First-principles data

crystal & symmetry & system & theory & remark & result \\
\hline
production of SiH3⁻ plus PH by dissociative attachment of a free electron to vapor-phase PH(SiH3) & - & - & r2SCAN-D4//ωB97X-D3(BJ) & not checked against measurements & minimum energy thermochemically required for the reaction at 0 K 1.47 eV \\
amorphous oxide with a metal composition of In:Ga:Zn = 2:2:1 & - & O atom (bonded to 1 In and 2 Ga at 1.85 to 2.09 Å), defect-free, quenched sample 5 & HSE06 on r2SCAN geometries & such values missed their lab check; a learned potential made the glass & ¹⁷O quadrupole coupling constant (C_Q) 5.92 MHz \\
gas-phase dissociative ionization e⁻ + (SiMe2O)3 → C6H17O3Si3 (SMILES [CH2][Si]1(C)O[Si](C)(C)O[Si](C)(C)O1) + H⁺ + 2 e⁻ & - & parent molecule: hexamethylcyclotrisiloxane & r2SCAN-D4//ωB97X-D3(BJ) & not checked against measurements & minimum energy thermochemically required for the reaction at 0 K 17.75 eV \\
GaN & - & vacancy on the gallium sublattice, charge 0, spin 3/2, about C3v symmetry, nucleus: N with 4 Ga at 1.94 to 1.96 Å, 3.03 Å from the atom with the most spin, mean of 9 alike & HSE06 & - & ¹⁴N principal hyperfine coupling constant (smallest in magnitude) 0.22 MHz; ¹⁴N A-tensor eigenvalue of intermediate magnitude 0.23 MHz; ¹⁴N HFC tensor principal value of greatest magnitude 2.06 MHz; core contribution to A_iso(¹⁴N) -0.58 MHz \\
AlClI2(ads) → AlI2(ads) + Cl(ads) on CoAl(110) with mixed Al/Co termination & - & - & rev-vdW-DF2 & - & length of the breaking Al-Cl bond in the transition state 3.06 Å; TS imaginary mode frequency with a frozen slab (absolute value) 33 cm-1; Bader charge on the adsorbate in the transition state (net) -0.16 e; ZPVE correction to the forward barrier height -0.02 eV \\
clean (111) surface of aluminum & - & Cl atom (in Cl3Si; bonded to Si; one of 2 alike) of reacted SiCl4 (split into Cl3Si (on Al) and Cl (on Al)), coverage 0.91 per nm² & RPBE ΔSCF on r2SCAN+rVV10 geometries & its lab check passed, but had no case like this; other products may be lower & Cl 2p3/2 core-level binding energy (CLBE, Fermi-level reference, aligned to one measured peak) 199.32 eV \\
excess boron atom in a-Ta2N & - & mean over cells & r²SCAN & not checked against measurements; an unconverged hop may be higher; a learned potential made the glass & zero-point correction to the activation energy of diffusion -0.02 eV \\
aqueous cleavage of the Si-Si bond of SiH2(OH)-SiH2CH3 (a cluster model of carbon-doped silicon) by OH⁻ & - & 3 further explicit waters, etchant at 1 mol/L, associative path & ωB97M-V/SMD//B3LYP-D4 & this method missed its lab check & largest free energy barrier at 25 °C measured from the reactants or any preceding minimum 54.9 kJ mol⁻¹; base-10 logarithm of the per-bond Eyring rate in s⁻¹ at 25 °C and an etchant concentration of 1 mol L⁻¹ 3.2; log10 k_Eyring (second order, per bond, k in L mol⁻¹ s⁻¹, dilute limit, 25 °C) 4.9 \\
ZnO & P63mc & wurtzite structure & r²SCAN & - & Bader charge of Zn (on the site beside 4 O) 1.27 e; Bader charge of O (on the site beside 4 Zn) -1.27 e \\
monoclinic HfO2 & P21/c & Si on Hf's site next to interstitial N, charge +2, C1 symmetry, local vibrational mode: the 2nd highest of 4, an asymmetric O-N-O stretch & r²SCAN & its lab check passed, but had no case like this & harmonic ¹⁴N → ¹⁵N isotope shift for the defect N atom -25.1 cm-1 \\
[Pd(OH)4]²⁻(aq) & - & square planar, singlet & ωB97M-V/SMD//B3LYP-D4 with 12 explicit outer waters & - & mean total intrinsic atomic orbital (IAO) charge of the outer-shell waters -0.80 e \\
MoP & P-6m2 & vacancy-assisted copper migration, on P's site, paired with a vacancy of P & PBEsol on r2SCAN geometries & the same calculation in r2SCAN missed its lab check & Ea for diffusion at constant cv 1.93 eV \\
gaseous C2H5 & - & name: ethyl radical & B2GP-PLYP-D3(BJ)//ωB97X-D3(BJ) & not checked against measurements; more diffuse functions might bind the anion more; the ion is at best metastable & anion VDE 0.07 eV \\
the gas-phase reaction AsH2(NEt2) → AsH + HNEt2 & - & - & transition-state theory on PBE0-D3(BJ) & not checked against measurements; the products need a change of spin & log10 of the HPL rate constant k∞ in s⁻¹ at 200 °C -5.1; log10 of the HPL rate constant k∞ in s⁻¹ at 300 °C -1.9; log10 of the HPL rate constant k∞ in s⁻¹ at 400 °C 0.4 \\
step CoH* + H* ⟶ H2* + Co* on the Co(0001) slab & - & - & rev-vdW-DF2 & this method puts whole depositions too far uphill & ΔE_rxn (species adsorbed separately) 0.51 eV \\
the gas-phase abstraction SiH2I2 + H → SiH2I + HI & - & - & transition-state theory with Eckart tunneling on ωB97M-V//ωB97X-D3(BJ) & - & decadic logarithm of the reaction rate constant in cm³ per molecule per second at 100 °C in the high-pressure limit -14.0; decadic logarithm of the reaction rate constant in cm³ per molecule per second at 200 °C in the high-pressure limit -13.2; decadic logarithm of the reaction rate constant in cm³ per molecule per second at 300 °C in the high-pressure limit -12.7; decadic logarithm of the reaction rate constant in cm³ per molecule per second at 400 °C in the high-pressure limit -12.2 \\
perovskite CaTiO3 with 2 Ga substituting for Ti and 1 O vacancy per 8 formula units & - & lowest arrangement found, stress-free, space group Pm, pseudocubic axes a ≤ b ≤ c & LDA & not checked against measurements & cell parameter a 3.757 Å; cell length b 3.766 Å; cell length c 3.770 Å; volume per formula unit 53.34 Å³; average inter-octahedral bond angle at the shared anions 152.8 degrees; maximum deviation from 90° of the angles between lattice vectors 1.1 degrees \\
β-Si3N4(0001) with 6.0 NH2/nm² and 6.0 NH/nm² & - & band of the rock of CH3 bonded to Si (the 2nd highest in wavenumber of 3 such; one mode per cell) at the reacting site after the step N-H* + SiMe3Cl → N-SiMe2Cl* + CH4, 1.5 nm² cell & HSE06-D3(BJ) & not checked against measurements; the product may have lower forms & infrared intensity per cell for polarization perpendicular to the surface 3.0 km/mol \\
m-ZrO2 & - & substitutional germanium impurity at the zirconium site, charge +1, spin 1/2, about C1 symmetry, nucleus: O with 4 Zr at 2.15 to 2.29 Å, 2.53 Å from the atom with the most spin & r2SCAN on HSE06 geometries & the sign means little, as η is near 1 & ¹⁷O quadrupole coupling constant -0.59 MHz \\
InGaZnO4 (amorphous) & - & In atom (bonded to 5 O; 3.22 Å from the defect) at an O vacancy holding two H (charge 0; as two H on metals; the missing O was bonded to 1 Ga and 3 Zn; nearest metals Zn at 1.7 Å, Zn at 1.9 Å, Zn at 2.5 Å, Ga at 3.1 Å and In at 3.4 Å) & r²SCAN & such values missed their lab check, which had only other elements; a learned potential made the glass & QCC C_Q for In-115 -188 MHz; quadrupole asymmetry parameter η 0.75 \\
single Co atom on freestanding pristine monolayer 1H-MoTe2 & - & - & r2SCAN+rVV10 & this method missed its lab check & binding energy at the most stable site, relative to the free atom (positive = bound) 3.44 eV; transition-state energy relative to the isolated atom, for passage through the sheet -1.11 eV; lowest-energy-site energy with respect to bulk cobalt 1.45 eV; energy at the through-sheet saddle point with respect to bulk cobalt 3.78 eV \\
NH3 on α-SiO2(0001) (quartz) with 9.7 F/nm² & - & coverage 0.70 per nm², intact & RPBE-D3//r2SCAN+rVV10 & not checked against measurements & adsorption energy (negative if bound) -0.48 eV \\
gas-phase dissociative ionization e⁻ + AlEt2 → AlEt + C2H5⁺ + 2 e⁻ & - & - & r2SCAN-D4//ωB97X-D3(BJ) & not checked against measurements & minimum energy thermochemically required for the reaction at 0 K 10.04 eV \\
bare tungsten(110) & - & reaction Ru(tmm)(CO)3 → C7H5O3Ru* + H* (by C-H scission; Ru(tmm)(CO)3 = tricarbonyl(trimethylenemethane)ruthenium) at a full inhibitor layer of 3-hexyne (bound by hexyne → C6H9* + ½ H2; 3.4 per nm²), 1.48 nm² cell & optB88-vdW//r2SCAN+rVV10 & not checked against measurements & final-state energy with products adsorbed, relative to reactants at infinite separation 1.61 eV \\